Calculated properties

formula & space group & system & functional & electron work function [eV] & measured \\
\hline
Ba4Tb8Rh12Ir11 & P2/m & (001) surface & r2SCAN meta-GGA & 2.00 & - \\
YRh3 & P63/mmc & (11-22) surface & r2SCAN meta-GGA & 4.02 & - \\
Co2B (dicobalt boride) & I4/mcm & (211) face & r2SCAN meta-GGA & 4.95 & - \\
Nb2O3 (niobium(III) oxide) & R-3c & (11-20) face & r2SCAN meta-GGA & 3.98 & - \\
CoFe3Sc2 (01-12) & R-3m & - & r2SCAN meta-GGA & 3.51 & - \\
Mn2FeN3 & I4/mmm & (112) surface & r2SCAN meta-GGA & 4.01 & - \\
TiB2 (titanium diboride) & C2/m & (001) face & r2SCAN meta-GGA & 4.85 & TiB2 (P6/mmm): work function = 3.95 eV (Richardson constant 35 A/cm2/K2, thermionic emission) \\
Mo3NiPt2 (31-1) & P21/m & NM calculation & r2SCAN meta-GGA & 4.75 & - \\